We ran PBEsol on interstitial O at the asymmetric 53° grain boundary (12 -10 -2 3)/(-4 -6 10 13) in hcp Ru (site 47 of 161, sorted from most to least stable with an ML potential, 0.77 solute atoms nm⁻²) (remark: not checked against measurements) and found that its E<sub>seg</sub> relative to the most stable site in bulk Ru (negative if bound) is -1.34 eV.